Computed values

Compound & Case & Theory & d(Si–Si) at the TS (bond formed) [Å] & d(H–Si) at the TS (bond formed) [Å] & Transition-state interatomic distance of the Si–H bond broken in the reaction [Å] & Lower bound on the imaginary frequency of the transition state [cm-1] \\
\hline
clean Si(001)-(2×1) under −1.5% biaxial strain & reaction SiH3CH3(g) → SiH2CH3* + H* (dissociative adsorption) at the two atoms of one dimer (bare Si and bare Si), 2.29 nm² cell & r2SCAN+rVV10 & 2.79 & 1.59 & 1.76 & 157 \\